{"formula": "the gas-phase reaction MoOF4 + SiCl(OSiH3)3 → MoOClF3 + SiF(OSiH3)3", "case": "second reactant: a molecular model of a chloride; surface modeled: silica", "xc": "ωB97M-V//ωB97X-D3(BJ)", "remark": "not checked against measurements", "Gibbs free energy of reaction at 100 °C and 1 bar [kJ/mol]": -30.2, "Gibbs free energy of reaction at 200 °C and 1 bar [kJ/mol]": -31.0, "Gibbs free energy of reaction at 300 °C and 1 bar [kJ/mol]": -31.9, "Gibbs free energy of reaction at 400 °C and 1 bar [kJ/mol]": -32.9}
{"formula": "the gas-phase reaction Hf(CH3O)3Cp + SiF(OH)(OSiH3)2 → Hf(OSiF(OSiH3)2)(CH3O)3 + CpH", "case": "second reactant: a molecular model of a silanol beside a fluoride; surface modeled: silica", "xc": "ωB97M-V//ωB97X-D3(BJ)", "remark": "not checked against measurements", "Gibbs free energy of reaction at 100 °C and 1 bar [kJ/mol]": -6.9, "Gibbs free energy of reaction at 200 °C and 1 bar [kJ/mol]": -3.1, "Gibbs free energy of reaction at 300 °C and 1 bar [kJ/mol]": 0.7, "Gibbs free energy of reaction at 400 °C and 1 bar [kJ/mol]": 4.4}
{"formula": "gas-phase oxidative addition of SiH2Cl2 to IrCl(CO)2 to form Ir(SiH2Cl)Cl2(CO)2", "xc": "ωB97M-V//ωB97X-D3(BJ)", "remark": "this method missed its lab check on transition metals' reaction enthalpies", "Gibbs free energy of reaction at 100 °C and 1 bar [kJ/mol]": -17.9, "Gibbs free energy of reaction at 200 °C and 1 bar [kJ/mol]": -0.1, "Gibbs free energy of reaction at 300 °C and 1 bar [kJ/mol]": 17.6, "Gibbs free energy of reaction at 400 °C and 1 bar [kJ/mol]": 35.1}